Formula & Space group & Method & Plasma energy [eV] & rms Fermi velocity ⟨v_F²⟩^(1/2) [×10⁵ m/s] & ρ$_{0λ}$ product [×10⁻¹⁶ Ω m²] & Plasma frequency along the direction where it is lowest [eV] & max. plasma freq. [eV] & Electrical resistivity times electron mean free path (ρ·λ) for transport along the best axis [×10⁻¹⁶ Ω m²] \\
\hline
Sc2WC3 & Pbam & r²SCAN & 2.68 & 3.07 & 23.3 & 1.80 & 3.21 & 17.1 \\
MgIr$_5$ & R32 & r²SCAN & 3.32 & 2.23 & 11.1 & 2.92 & 4.00 & 8.28 \\
MoPt$_{12}$Ga$_3$ & P4/mmm & r²SCAN & 2.89 & 2.95 & 19.0 & 2.11 & 3.21 & 15.8 \\
CuNiAuO4 & Imma & r2SCAN+U & 1.40 & 1.49 & 40.2 & 0.75 & 1.80 & 24.9 \\